DFT results

crystal & symmetry & theory & result \\
\hline
HfAg2CaF8 & Pmmm, #47 & r2SCAN & hafnium electric field gradient (V_zz) -21.3 ×10²¹ V/m²; asymmetry parameter of the electric field gradient at Hf 0.84; magnitude of the Hf quadrupole coupling constant 1735 MHz; position of the highest-frequency peak in the hafnium NQR spectrum 344 MHz \\
Al2CuW & Cmmm, #65 & r2SCAN & ε″ (interband, 3 eV) 14; ε″ (interband, 5 eV) 10 \\